Compound	Symmetry	System	Theory	Remark	Result
Hf0.5Zr0.5O2:Ni (Pca2₁, 9.38% cation-site substitution, 4.69% of O sites vacant for charge balance)	-	unstressed, one Zr15Hf14Ni3O61 SQS, +P to −P along the lowest unconstrained path located, 32 f.u. switched	HSE06 on r²SCAN+rVV10 geometries	-	theoretical energy band gap (at the transition state) 4.30 eV
Si	Fd-3m	interstitial He at the (111) extrinsic stacking fault, 0 charge state, referenced to its preferred site in the bulk	PBEsol on rescaled r²SCAN geometries (VASP)	not checked against measurements	E_seg (0.4 Å from the fault midplane, coordinated by 4 Si) 0.022 eV; E_seg (3.1 Å from the fault midplane, coordinated by 6 Si) -0.298 eV
Mo adatom on pseudomorphic 2 ML Pt/Ru(0001)	-	-	PBEsol	not checked against measurements; the adatom is metastable, as it's lower once it enters or rearranges the surface; functionals disagree on its spin; the added element's arrangement is assumed	lowest hopping diffusion barrier 0.164 eV
gaseous SnH(NH2)2⁺	-	singlet, cation of: diamidohydridotin	ωB97X-D3(BJ)	-	tin–hydrogen distance (centre to ligand) 1.666 Å; tin–nitrogen distance (centre to ligand) 1.922 Å; bond angle ∠(H–Sn–N) 122 deg; θ_N-Sn-N 115 deg
clean (110) facet of Mo	-	tetrakis(dimethylamido)molybdenum adsorbed on a full inhibitor layer of acetic acid (bound by AcOH → C2H3O* + O* + ½ H2; 3.9 per nm²), less one molecule per cell,, lateral cell area: 1.54 nm²	r²SCAN+rVV10	not checked against measurements; the adsorbed precursor is ionized, so this holds only at about one per cell	non-dissociative adsorption energy (negative if bound) -1.62 eV
SiH2(NHtBu)2 adsorbed on bare anatase TiO2(101)	-	coverage 0.52 per nm², reacted: its Si on 1 O, rearranged, and in the adsorbate 1 Si-H bond opened and 1 N-H bond formed	rev-vdW-DF2//r²SCAN+rVV10	not checked against measurements; electrons probably enter the slab's conduction band, so it's sensitive to the cell and method; other products may be lower	reactive chemisorption energy, gas-phase reference (negative = exothermic) -1.84 eV
SO2 on unpassivated, bare Ir(111)	-	coverage 0.98 × 10¹⁴ cm⁻², molecular state	rev-vdW-DF2	the same calculation in r2SCAN+rVV10 missed its lab check	Ead (negative values indicate attraction to the surface) -1.63 eV
amorphous multicomponent oxide with In, Ga and Zn cations in a mole ratio of 2:1:2	-	O atom (bonded to 2 In and 1 Zn; 3.19 Å from the defect) at interstitial H (charge +1; as a hydroxyl; nearest metals Zn at 2.5 Å, Zn at 2.6 Å, In at 2.8 Å, Zn at 2.9 Å and Zn at 3.0 Å)	HSE06 on r²SCAN geometries	such values missed their lab check; a learned potential made the glass	¹⁷O C_Q 6.21 MHz
the gas-phase dissociation WO(NH2) → WO + NH2	-	-	r²SCAN-D4//ωB97X-D3(BJ)	not checked against measurements; a ground state's spin is unsure	D_0 4.25 eV
wurtzite GaN with In on 8.33% of the cation sites	-	stress-free, one quasi-random Ga44In4N48 cell	LDA	not checked against measurements	longitudinal acoustic velocity along c (open circuit) 7.86 km/s
Si adsorbed on free-standing single-layer 2H-WSe2	-	-	rev-vdW-DF2	not checked against measurements	formation energy when neutral (from diamond-structure Si) 3.43 eV
Al-Ta compound Al3Ta	I4/mmm	D0_22 structure, 0.2 at.% excess Ta	r²SCAN + transition-state theory with r²SCAN vibrations	this method missed its lab check on diffusion in compounds; a lower path may exist	Ea of Ta net-transport diffusivity (not tracer) at 300 °C, ∥ c 2.91 eV; log10 D_Ta (cm²/s) at 100 °C, ∥ c, net transport, not tracer -43.2; log10 D_Ta (cm²/s) at 300 °C, ∥ c, net transport, not tracer -29.4; log10 D_Ta (cm²/s) at 400 °C, ∥ c, net transport, not tracer -25.6; D0,c(Ta), net-transport diffusivity, not tracer 0.0002 cm²/s; activation volume for net-transport (non-tracer) diffusion of Ta along the c axis 0.82 atomic volumes
amorphous Si3N4 with surface densities of 4.3 NH2 and 4.3 NH per nm²	-	inhibitor layer of isopropanol (bound by iPrOH → C3H7O* + H*, opening a bond of the surface), lateral cell area: 1.16 nm²	r²SCAN+rVV10	this method missed its lab check on layers' densities and losses; one more molecule would fit; one patch of a glass that a learned potential made; sensitive to the site; the slab has a lower form; this layer may not form	reaction energy per added molecule from 0.9 to 1.7 per nm² -1.60 eV; reaction energy per added molecule from 1.7 to 2.6 per nm² -0.85 eV
CuAl	C2/m	stoichiometric crystal, cell with β = 125°	RPBE + transition-state theory with r²SCAN vibrations	the same calculation in r2SCAN missed its lab check on diffusion in compounds; leaves out a mechanism that could be faster; a lower path may exist	local Arrhenius slope −kB ∂ln D/∂(1/T) at 300 °C for net-transport, non-tracer D of whole formula units along c 1.69 eV; log10[Df.u. (cm² s⁻¹)] for net mass transport, not tracer diffusion, at 100 °C, ∥ c -22.9; log10[Df.u. (cm² s⁻¹)] for net mass transport, not tracer diffusion, at 300 °C, ∥ c -15.0; log10[Df.u. (cm² s⁻¹)] for net mass transport, not tracer diffusion, at 400 °C, ∥ c -12.8
a free-standing (001) film of 6 cation layers cut from θ (C2/m) Al2O3	-	indexed on a 11.8 × 2.9 × 5.6 Å cell, in-plane lattice relaxed, with areas as cut, bare	LDA on r²SCAN+rVV10 geometries	not checked against measurements; the film left that phase as it relaxed, and what it became depends on the search	slab energy in excess of the bulk crystal divided by the total area of both surfaces 1.901 J/m2; energy relative to the bulk α (corundum, R-3c) phase 465.7 meV per cation; vacuum-level difference ΔE_vac between the two sides (absolute value) 0.01 eV
aqueous deprotonation step [TeO(OH)5]⁻ → [TeO2(OH)4]²⁻ + H⁺	-	-	ωB97M-V/SMD//B3LYP-D4 with 12 explicit outer waters plus a DLPNO-CCSD(T) correction found without them	the same calculation in ωB97M-V/SMD missed its lab check; the method's mean absolute error on like measurements is 1.9 log units	negative base-10 logarithm of the acid dissociation constant at 25 °C 11.3